We ran LAK on r2SCAN geometries on heavily arsenic-doped SnO2 (P42/mnm) with 2.08% tin-site substitution (5.7×10²⁰ cm⁻³) (non-SOC calculation, ordered array of neutral impurities, host at its undoped r2SCAN lattice constants) (remark: the same calculation in HSE06 missed its lab check) and found that its shift of the absorption onset to higher energy on filling the rigid bands of the undoped host with as many electrons is 0.990 eV, its optical effective mass m*_opt from rigidly filling the undoped host's conduction band with as many electrons is 0.350 m₀ and its bare plasma frequency ω_p of the pristine host under rigid-band n-type doping to the same carrier density is 1.50 eV. We ran r2SCAN+rVV10 on a rearranged form of bare β-Si3N4(0001), after replacing 1.3 N per nm² by 3 Br each (1.50 nm² cell) (remark: a rebuilt layer, which a real surface needn't reach) and found that its mean Bader charge before modification of surface Si bonded to 1 Br of the added atoms is 3.09 e, its ⟨q_Bader⟩ after modification, surface Si coordinated by 1 added Br is 3.10 e, its avg. Si-N back bond length, surface before modification, intact bonds, surface Si with 1 added Br is 1.771 angstrom and its average backbond length to N after the modification for surface Si bound to 1 of the added Br (intact backbonds only) is 1.729 angstrom. When the Cr(001)/P4mm-PbZr0.5Ti0.5O3(001)/Cr(001) junction in short circuit (16 cation planes thick, ending in (Zr,Ti)O2 below and PbO above, ordered alloy, bcc Cr strained to fit the film, abrupt single-domain model, polarized toward the top interface) is calculated with r2SCAN+rVV10 (remark: not checked against measurements), the out-of-plane polarization of the mid-film structure, evaluated at zero field is 83.8 μC cm⁻², the perpendicular strain ε_⊥ at the centre of the film, measured from bulk with the same in-plane lattice is 0.0 % and the mean out-of-plane polar cation–anion displacement δ_z in the bulk crystal is 0.42 angstrom. We ran G0W0@ωB97X-D3(BJ)//ωB97X-D3(BJ) on gaseous Si(OH)2(OMe) (name: dihydroxo(methoxo)silicon) (remark: not checked against measurements) and found that its BE of occupied level 7 (levels counted from the highest, degeneracies grouped) is 13.1 eV, its BE of occupied level 8 (levels counted from the highest, degeneracies grouped) is 13.6 eV, its BE of occupied level 9 (levels counted from the highest, degeneracies grouped) is 13.9 eV, its BE of occupied level 10 (levels counted from the highest, degeneracies grouped) is 14.0 eV, its BE of occupied level 11 (levels counted from the highest, degeneracies grouped) is 14.6 eV and its BE of occupied level 12 (levels counted from the highest, degeneracies grouped) is 15.8 eV. We ran rev-vdW-DF2 on the band of the symmetric Mo-F stretch of F bonded to Mo (one mode per cell) at the reacting site after the step MoF6 → MoF5* + F* on bare monoclinic HfO2(-111) (1.3 nm² cell) (remark: not checked against measurements; other bonds also changed, which the equation doesn't show; the product may have lower forms) and found that its I_IR per cell (E ⊥ surface) is 67 km/mol. When the aqueous cleavage of the Si-C bond of Si(OH)3-C2H5 (a cluster model of a low-k film, as made or after a plasma) by HF2⁻ (3 further explicit waters, etchant at 1 mol/L, associative path) is calculated with ωB97M-V/SMD//B3LYP-D4 (remark: this method missed its lab check), the largest free energy barrier at 25 °C measured from the reactants or any preceding minimum is 156.0 kJ/mol, the log10 of the per-bond transition state theory rate in s⁻¹ at 25 °C in 1 M etchant is -14.5 and the log_10 of the per-bond second-order Eyring rate constant (M⁻¹ s⁻¹) at 25 °C in the dilute limit is -14.5. When a (111) superlattice of perovskite BaTiO3 and CaTiO3 (3 and 1 cation planes in turn, stress-free, space group P1, pseudocubic axes a ≤ b ≤ c) is calculated with r2SCAN+rVV10 (remark: this method missed its lab check; the cell is polar, so this may be a frozen ferroelectric's response), the ω_soft (E ∥ a) is 68 cm⁻¹, the frequency of the soft mode polarized along b is 106 cm⁻¹, the frequency of the soft mode polarized along c is 173 cm⁻¹, the relative contribution of the soft mode to the lattice dielectric constant along a is 0.41, the proportion of the ionic dielectric response along b arising from the soft phonon is 0.15 and the c-axis soft-mode contribution normalized to the c-axis ionic dielectric constant is 0.23. When the reaction O(surface) + F2(g) → 2 F(surface) + 1/2 O2(g) on rearranged form of bare monoclinic ZrO2(001), after replacing 0.9 O per nm² by 2 F each (1.07 nm² cell) is calculated with rev-vdW-DF2//r2SCAN+rVV10 (remark: not checked against measurements; a rebuilt layer, which a real surface needn't reach), the mean differential reaction energy over the range from zero to this coverage is -5.82 eV. When the Na_Mg–B_Mg center in B1 magnesium oxide (ground-state configuration in each charge state) is calculated with HSE06 (remark: the supercell may bias an open shell's anisotropy; not checked against measurements), the lower bound over defect orientations of the formation energy change per unit tensile biaxial strain in the (001) plane, charge -1, Fermi level at VBM is -104 meV/%, the max. slope of formation energy vs. (001) biaxial tensile strain across orientational variants of the defect, q = -1, E_F = VBM is -97 meV/%, the minimum ∂E_form/∂ε over orientations, uniaxial tension along [110] with lateral relaxation, charge state -1, Fermi level at E_v is -89 meV/% and the max ∂E_form/∂ε for [110] uniaxial stress, tension positive, maximum taken over orientations, charge state q = -1, ε_F = VBM is -3 meV/%. When Al(C2H5)3 + NH2 → Al(CH3CH)(C2H5)2 + NH3 (abstraction, gas phase) is calculated with ωB97M-V//ωB97X-D3(BJ), the molar reaction enthalpy Δ_rH at T = 298 K is -61.3 kJ/mol, the reaction free energy ΔG at 100 °C and 1 bar is -64.3 kJ/mol, the reaction free energy ΔG at 200 °C and 1 bar is -65.2 kJ/mol, the reaction free energy ΔG at 300 °C and 1 bar is -66.1 kJ/mol and the reaction free energy ΔG at 400 °C and 1 bar is -67.1 kJ/mol. When a Zn atom (neighbours O at 1.90, 1.96, 1.98 and 2.10 Å; nearest metal Ga at 2.89 Å; 2.66 Å from the defect) at an O vacancy (charge +2; the missing O was bonded to 2 Ga and 1 Zn; nearest metals Ga at 1.6 Å, Ga at 2.4 Å, Zn at 2.7 Å, Ga at 3.0 Å and Ga at 3.5 Å) in amorphous In-Ga-Zn oxide (In:Ga:Zn = 1:4:1) is calculated with LAK on r2SCAN geometries (remark: such values missed their lab check; a learned potential made the glass; includes a lasting rearrangement of the glass), the nuclear quadrupole coupling constant C_Q of ⁶⁷Zn is 30.2 MHz and the electric field gradient asymmetry parameter is 0.44. When the reaction Al(CH3CH(CH2)CH3)3Br* + ZrBr3* → Al(CH3CH(CH2)CH3)2Br* + Zr(CH3CH(CH2)CH3)Br3* on Al-terminated D023-ZrAl3(110) is calculated with RPBE//rev-vdW-DF2, the activation barrier from reactants adsorbed at infinite separation is 1.14 eV.